Calculations on silver periodate [I4_1/a] with r2SCAN yield a m_n* parallel to the (001) plane of 0.37 m₀ and an electron effective mass along c of 0.40 m₀.
With r2SCAN, we obtain for Al1 Bi1 O6 Sr2 [P2_1/c] a b-axis electron effective mass of 0.45 m₀, an effective electron mass at 7° to the ab-plane normal of 0.54 m₀ and an effective mass of electrons at an angle of 7° to the crystallographic a axis of 0.58 m₀.